| Crystal | Symmetry | Method | Heat of formation [eV atom⁻¹] |
|---|---|---|---|
| HfTi7Ta4Fe4 | C2/m | MACE-MPA-0 (machine-learned potential) | -0.11 |
| monoclinic In$_4$Ga$_4$P$_7$As | Cm, No. 8 | DFT (PBEsol) | -0.27 |